DFT results

Within PET-MAD-S 1.6 (machine-learned potential), Lu3 Si4 Y1 [Cm] is found to have a transverse speed of sound in a polycrystal of 2.924 km/s and an elastic Debye temperature of 353.1 K.

ZrNbMo2Cr4C4 [I4mm] was studied in PET-OMat-S (machine-learned potential), where its transverse speed of sound in a polycrystal equals 4.230 km/s and its elastic Debye temperature equals 618.1 K.

Within PET-OMat-S (machine-learned potential), Ti6NbVCo8 [I4/mmm] is found to have a transverse speed of sound in a polycrystal of 2.886 km/s and an elastic Debye temperature of 406.8 K.

Within MACE-MPA-0 (machine-learned potential), Co1 Cu4 Pt2 [P1] is found to have a transverse speed of sound in a polycrystal of 2.115 km/s and an elastic Debye temperature of 300.5 K.

Ag3 Cu1 Hg2 S4 Se4 Sn2 [P1] was studied in PET-OMAD-S (machine-learned potential), where its transverse speed of sound in a polycrystal equals 1.534 km/s and its elastic Debye temperature equals 177.1 K.

Ga1 Ge1 Sn1 Y2 [Cm] was studied in DFT-PBEsol, where its transverse speed of sound in a polycrystal equals 2.397 km/s and its elastic Debye temperature equals 280.7 K.

ordered Cd0.75Zn0.25Te0.75Se0.25 [Cm] was studied in Stillinger-Weber (force field), where its transverse speed of sound in a polycrystal equals 1.958 km/s and its elastic Debye temperature equals 207.6 K.

Ag1 Ga1 Mg2 S3 Se1 [Cm] was studied in SevenNet-l3i5 (machine-learned potential), where its transverse speed of sound in a polycrystal equals 2.231 km/s and its elastic Debye temperature equals 260.9 K.

Within PET-OMat-S (machine-learned potential), Ca2Zn2AsPH2 [Cm] is found to have a transverse speed of sound in a polycrystal of 3.284 km/s and an elastic Debye temperature of 415.7 K.

Within DFT-r2SCAN, La4 Po1 Te3 [Pm-3m] is found to have a transverse speed of sound in a polycrystal of 1.803 km/s and an elastic Debye temperature of 184.2 K.

Within DFT-PBEsol, Fe1 Mn1 Mo2 V4 [Pmm2] is found to have a transverse speed of sound in a polycrystal of 3.529 km/s and an elastic Debye temperature of 503.7 K.

Al1 Cu2 Fe1 S4 [I-4] was studied in PET-OMat-S (machine-learned potential), where its transverse speed of sound in a polycrystal equals 2.686 km/s and its elastic Debye temperature equals 338.9 K.

Ga8P2As4BiSb [I-42m] was studied in PET-MAD-S 1.6 (machine-learned potential), where its transverse speed of sound in a polycrystal equals 2.714 km/s and its elastic Debye temperature equals 310.9 K.

Within PET-OMAD-S (machine-learned potential), AgTaSe2S [Cmc21] is found to have a transverse speed of sound in a polycrystal of 1.880 km/s and an elastic Debye temperature of 233.4 K.

Within DFT-r2SCAN, Ag1 Al3 Cu3 [P1] is found to have a transverse speed of sound in a polycrystal of 2.626 km/s and an elastic Debye temperature of 366.5 K.

Co6Pd3PtNi6 [Fmm2] was studied in EAM (force field), where its transverse speed of sound in a polycrystal equals 2.388 km/s and its elastic Debye temperature equals 349.0 K.